Computed values

Task: estimate the DFT (r2SCAN) result for Th5Sn3 (P63/mcm).
Answer: ε″ (interband, 0.5 eV) 49, ε″ (interband, 0.75 eV) 42, ε″ (interband, 1 eV) 41, ε″ (interband, 1.25 eV) 34, ε″ (interband, 1.5 eV) 27 and ε″ (interband, 2 eV) 23